First-principles data

## Mg2Hg2ZnSe5 in R3m, No. 160
DFT-r2SCAN results
V/N: 26.8 Å^3/atom

## HfZr2N in Immm
optPBE-vdW results
V/N: 18.2 Å^3/atom

## Ga4BSb5 in Imm2, No. 44
DFT-PBEsol results
V/N: 26.1 Å^3/atom

## Mg2TeSe in P4/mmm, 3 + 3 superlattice
DFT-r2SCAN results
V/N: 23.5 Å^3/atom